formula; system; method; remark; result
AlH(CH₃)₂ + HI → AlH(CH₃)I + CH₄ (gas-phase protonolysis); -; ωB97M-V//ωB97X-D3(BJ); -; "reaction enthalpy at 298 K -154.2 kJ/mol; Gibbs energy of reaction at 100 °C and 1 bar -151.1 kJ/mol; Gibbs energy of reaction at 200 °C and 1 bar -150.4 kJ/mol; Gibbs energy of reaction at 300 °C and 1 bar -149.5 kJ/mol; Gibbs energy of reaction at 400 °C and 1 bar -148.4 kJ/mol"
gas-phase reaction BiCl3 + HF → BiFCl2 + HCl; -; CCSD(T)//PBE0-D3(BJ); not checked against measurements; reaction enthalpy at 298 K 33.5 kJ/mol
gas-phase reaction AlH3 → AlH + H2; -; rev-vdW-DF2//PBE0-D3(BJ); the same calculation in ωB97M-V missed its lab check; reaction enthalpy at 298 K 112.1 kJ/mol
the gas-phase reaction MoO2Br2 + C6H5OH → MoO2(OC6H5)Br + HBr; "second reactant: a molecular model of a phenolic hydroxyl; surface modeled: an oxidised carbon mask, or a resist"; ωB97M-V//ωB97X-D3(BJ); not checked against measurements; "reaction enthalpy at 298 K 14.6 kJ/mol; Gibbs energy of reaction at 100 °C and 1 bar 22.2 kJ/mol; Gibbs energy of reaction at 200 °C and 1 bar 25.0 kJ/mol; Gibbs energy of reaction at 300 °C and 1 bar 27.8 kJ/mol; Gibbs energy of reaction at 400 °C and 1 bar 30.7 kJ/mol"
the gas-phase reaction CH3N(CH3)CH2CHNCH3 → HN(CH3)2 + CH3NCCH2; -; rev-vdW-DF2//PBE0-D3(BJ); not checked against measurements; reaction enthalpy at 298 K 86.1 kJ/mol
gas-phase reaction ZnMe(OEt) → ZnHMe + MeCHO; -; r2SCAN-D4//PBE0-D3(BJ); not checked against measurements; reaction enthalpy at 298 K 107.1 kJ/mol
gas-phase protolysis Rh(EtCp)(CO)2 + HI → RhI(CO)2 + EtCpH; EtCpH: 1-ethylcyclopentadiene; ωB97M-V//ωB97X-D3(BJ); this method missed its lab check on transition metals' reaction enthalpies; "reaction enthalpy at 298 K 71.9 kJ/mol; Gibbs energy of reaction at 100 °C and 1 bar 55.4 kJ/mol; Gibbs energy of reaction at 200 °C and 1 bar 51.0 kJ/mol; Gibbs energy of reaction at 300 °C and 1 bar 46.7 kJ/mol; Gibbs energy of reaction at 400 °C and 1 bar 42.6 kJ/mol"
gas-phase reaction NiI2 → NiI + I; -; PBE0-D3(BJ); "not checked against measurements; spin-orbit coupling is treated only roughly"; "reaction enthalpy at 298 K 240.3 kJ/mol; reaction entropy at 298 K and 1 bar 123 J/(mol K)"
gas-phase reaction AlCl2(NHiPr) → AlHCl2 + HN=CMe2; -; r2SCAN-D4//PBE0-D3(BJ); not checked against measurements; reaction enthalpy at 298 K 172.9 kJ/mol
gas-phase reaction Al(N(CH3)2)(CH3)2 → Al(CH3N)(CH3)2 + CH3; -; rev-vdW-DF2//PBE0-D3(BJ); not checked against measurements; reaction enthalpy at 298 K 355.8 kJ/mol
gas-phase reaction Co(MeCp)(chd) + H2 → CoH(chd) + MeCpH; chd: 1,3-cyclohexadiene; ωB97M-V//PBE0-D3(BJ); "not checked against measurements; unsure, as CCSD(T) disagrees"; "reaction enthalpy at 298 K 184.7 kJ/mol; Gibbs energy of reaction at 298 K and 1 bar 156 kJ/mol; Gibbs energy of reaction at 500 K and 1 bar 136 kJ/mol; Gibbs energy of reaction at 700 K and 1 bar 118 kJ/mol"
gas-phase reaction Al(CH3CH(CH2)CH3)2Br → Al(CH3CH(CH2)CH3)(CH3CHCH2)Br + CH3; -; r2SCAN-D4//PBE0-D3(BJ); not checked against measurements; reaction enthalpy at 298 K 284.6 kJ/mol
gas-phase reaction In(Me-amd)3 + H2O → In(OH)(Me-amd)2 + HMe-amd; Me-amd: N,N'-dimethylacetamidinato; r2SCAN-D4//PBE0-D3(BJ); not checked against measurements; reaction enthalpy at 298 K 34.9 kJ/mol
gas-phase reaction CH2C(OH)CHCO → CH2CCCO + H2O; -; ωB97M(2)//PBE0-D3(BJ); not checked against measurements; reaction enthalpy at 298 K 144.5 kJ/mol
the gas-phase oxygen transfer WOCl4 + CO → WCl4 + CO2; -; r2SCAN-D4//ωB97X-D3(BJ); "the same calculation in ωB97M-V missed its lab check on transition metals' reaction enthalpies; strong spin-orbit coupling is left out"; reaction enthalpy at 298 K 29.7 kJ/mol
gas-phase reaction Ru(cymene)(chd) → Ru(cymene) + chd; chd: 1,3-cyclohexadiene, cymene: p-cymene; rev-vdW-DF2//PBE0-D3(BJ); not checked against measurements; reaction enthalpy at 298 K 379.6 kJ/mol